Computed values

| Crystal | Symmetry | Case | experimental value | Theory | Remark | CBM effective mass [m₀] |
|---|---|---|---|---|---|---|
| ordered AlAs<sub>0.125</sub>P<sub>0.125</sub>Sb<sub>0.75</sub> | #38 | under +5.4% shear between [001] and [100] | - | DFT-LDA | - | 0.15 |
| GeSi2N4 | Pm | +3% uniaxial strain along [100] | - | DFT (PBEsol) | - | 0.41 |
| CsCl-type TlBr | #221 | - | electron mass 0.52 m_e (polaron mass, low temperature, cyclotron resonance) | DFT (PBE) | - | 0.21 |
| ordered In<sub>0.25</sub>Ga<sub>0.75</sub>Se<sub>0.625</sub>S<sub>0.375</sub> | #156 | under uniaxial strain of +1.6% in the [11-20] direction, other dimensions fixed | - | PBE+D3(BJ) | - | 0.12 |
| Na3CuO3 | P42/mnm | +0.75% biaxial strain in the (110) plane | - | DFT (PBEsol) | doubtful | 2.77 |
| InScAlN<sub>3</sub> | #156 | - | - | DFT (PBEsol) | - | 0.25 |
| ordered Sn<sub>0.5</sub>Ge<sub>0.5</sub>O<sub>2</sub> | #13 | (001) biaxial strain, ε = -2% | - | WC | - | 0.17 |
| NaLuTi<sub>2</sub>O<sub>6</sub> | #38 | external pressure of 5 GPa | - | r²SCAN+rVV10 | doubtful: the k-points may have missed a band edge, or a crossing of bands | 1.54 |
| BaAlBO<sub>3</sub>F<sub>2</sub> | #190 | +1.5% uniaxial strain parallel to [0001] | - | WC | - | 0.45 |
| ordered AlP<sub>0.25</sub>As<sub>0.5</sub>Sb<sub>0.25</sub> | #38 | lattice parameters set to Ga<sub>4</sub>PAs<sub>2</sub>Sb values | - | DFT (PBEsol) | - | 0.22 |
| ordered Zn<sub>0.5</sub>Hg<sub>0.5</sub>S | #156 | - | - | DFT (PBE) | - | 0.08 |
| cubic PbTiO<sub>3</sub> | - | - | - | revPBE | doubtful | 0.72 |
| ordered Hf<sub>0.5</sub>Zr<sub>0.5</sub>SiN<sub>2</sub>O | #1 | - | - | LDA+U | - | 1.17 |
| ordered Na<sub>0.5</sub>Li<sub>0.5</sub>AsSe<sub>2</sub> | #8 | -1% uniaxial strain parallel to [010] | - | DFT-LDA | doubtful | 0.09 |
| PbHfO<sub>3</sub> | #87 | (001) biaxial strain, ε = +1% | - | DFT (PBEsol) | - | 0.39 |
| GaAlO3 | Cm | +2% biaxial strain in the (001) plane, other dimensions held | - | PBE+D3(BJ) | - | 0.30 |
| α-Bi<sub>2</sub>SeO<sub>5</sub> | - | +1% uniaxial strain parallel to [001] | - | optB88-vdW | - | 0.60 |
| Y2O3 | Ia-3 | on the lattice of In2O3 | - | mBJ | - | 0.96 |
| KTlAl2Cl8 | Cmmm | - | - | vdW-DF-cx | - | 0.59 |
| ordered Mg<sub>0.5</sub>Cd<sub>0.25</sub>Zn<sub>0.25</sub>O | #12 | - | - | DFT (PBEsol) | - | 0.24 |
| Al<sub>2</sub>Se<sub>3</sub> | #9 | - | - | DFT (PBEsol) | - | 0.19 |
| CdZn3Te4 | Cm | - | - | WC | - | 0.08 |
| ScIn<sub>3</sub>O<sub>6</sub> | #146 | - | - | DFT (PBEsol) | - | 0.27 |
| HfSi<sub>3</sub>O<sub>8</sub> | #21 | - | - | r²SCAN+D3(BJ)-ATM | - | 1.92 |